BaCo2(PO4)2 (R-3) (at 600 K) was studied in r2SCAN+U, where its median v_g (heat carriers, highest-κ direction) equals 2.2 km s⁻¹ and its median τ_ph (heat carriers, highest-κ direction) equals 2.2 ps. Sr2ZnAs2 (Cmc21) (at 600 K) was studied in r2SCAN+rVV10, where its median v_g (heat carriers, highest-κ direction) equals 1.9 km s⁻¹ and its median τ_ph (heat carriers, highest-κ direction) equals 3.4 ps.